Compound	Symmetry	Functional	Intensity reflection coefficient at 450 nm [%]	Intensity reflection coefficient at 550 nm [%]	Intensity reflection coefficient at 633 nm [%]	Intensity reflection coefficient at 650 nm [%]
CaV2Ir2	I4/mmm	r2SCAN meta-GGA	40	48	48	47
CaMgAl	Amm2	r2SCAN meta-GGA	62	63	71	72
Mo2GaC MAX phase	P63/mmc	r2SCAN meta-GGA	44	41	58	60
ordered CaGa2.5Al1.5	P-4m2	r2SCAN meta-GGA	65	62	61	60